Calculated properties

Q: What does r2SCAN+rVV10 give for Zr(OEt)4 adsorbed on α-cristobalite SiO2(101) with 4.9 single silanols per nm² (adsorbed without dissociation, 0.61/nm²)?
A: The E_def(surface) is 0.27 eV, the deformation energy of the adsorbate is 0.54 eV, the ΔE_int of the deformed adsorbate and slab is -2.34 eV and the E_ads,nl (nonlocal dispersion part of the adsorption energy) is -0.61 eV.